* tetragonal GeSi5N8 (space group I-4, tetragonal), O-on-N substitution (O_N) (next to 1 Ge and 2 Si), substituted fraction x = 1/16: PBEsol calculated largest spacing between adjacent energy levels near the Fermi level 1.990 eV, calculated highest occupied to lowest unoccupied eigenvalue gap 0.000 eV
* Mn2P2SeS5, nanosheet: PBE (remark: not the ground state) magnetization M 1.0 μB/atom